According to r2SCAN+rVV10, Sn2C3Si3 (Pm) (remark: doubtful: it includes the strain energy of another functional's geometry) has a formation energy of 0.7 eV atom⁻¹. At the HSE06 hybrid DFT level, a 2D sheet of ordered Sb2S1.5Se1.5 shows a calculated band gap of 1.6 eV.